First-principles data

HSE06 predicts that the (010) surface of La4N2S3 in Pnnm (ending in S over La, from the bulk band edges) has an electron affinity χ of 2.98 eV. r²SCAN predicts that the (10-10) face of trigonal barium borophosphate in #154 (outermost layer half a plane of O, subsurface half a plane of O and BaP, from the bulk band edges) has an electron affinity χ of 0.77 eV.